Crystal & Space group & Case & Functional & Result \\
\hline
lithium yttrium telluride LiYTe₂ & R3m, No. 160 & - & DFT-r2SCAN & formation energy -1.3 eV atom⁻¹ \\
ordered In₀.₆₂₅Ga₀.₁₂₅Al₀.₂₅N & Cm, No. 8 & biaxially strained by -1.2% in the (001) plane & DFT-PBEsol & average electron effective mass 0.10 mₑ \\